First-principles data

diamond cubic silicon, Se–vacancy pair (Se_Si–Vac_Si), charge +1, spin 1/2, about Cs symmetry, nucleus: Si with 4 Si at 2.34 to 2.38 Å, 5.92 Å from the atom with the most spin, mean of 2 alike by DD-PBE0 on HSE06 geometries → Voronoi spin population of the atom 0.024 electrons